{"formula": "amorphous SiO₂ with 4.1 OH/nm²", "case": "reaction O-H* + RuO4 → O-RuO3(OH)*, in-plane cell area 1.45 nm²", "xc": "HSE06-D3(BJ)//r2SCAN+rVV10", "remark": "r2SCAN+rVV10 missed its lab check on barriers; one patch of a glass that a learned potential made; the slab has a lower form", "activation energy from the adsorbed state [eV]": 1.50, "apparent barrier (transition state vs. separated reactants) [eV]": 0.81}